Calculated properties

When a free-standing 1.12 nm thick (112) film of TaAs (space group I41md) (10 atomic layers, unlike faces with the top one Ta-terminated, 300 K, current along [1-10]) is calculated with PBEsol + non-self-consistent spin-orbit coupling on rescaled r²SCAN geometries (remark: not checked against measurements; functionals differ widely on its moments), the ballistic conductance per unit width at E − E<sub>F</sub> = -0.2 eV is 2.50 G₀/nm, the ballistic conductance per unit width at E − E<sub>F</sub> = -0.1 eV is 3.71 G₀/nm, the ballistic conductance per unit width at E − E<sub>F</sub> = +0.1 eV is 2.64 G₀/nm and the ballistic conductance per unit width at E − E<sub>F</sub> = +0.2 eV is 1.90 G₀/nm.
We ran r²SCAN on Gd on Zr's site in ZrSiO4 (space group I41/amd) and found that its unpaired electron count excluding 4f shells at charge 0 is 1 and its unpaired electron count excluding 4f shells at charge -1 is 0.0.